Calculated properties

rev-vdW-DF2 predicts that the reaction Rh(acac)(cod)* + O* → Rh(cyclo[CH2CH2CHCHCH2CHCHCH])(acac)* + OH* on Rh(100) (acac: acetylacetonate, cod: 1,5-cyclooctadiene) has a length of the breaking C-H bond in the transition state of 1.31 angstrom, a H···O distance in the TS geometry (bond making) of 1.26 angstrom, an imaginary frequency of the transition state (magnitude, rigid slab) of 1151 cm⁻¹, a q_ads(TS), net Bader charge of -0.91 e and a ZPE correction to the forward barrier of -0.09 eV.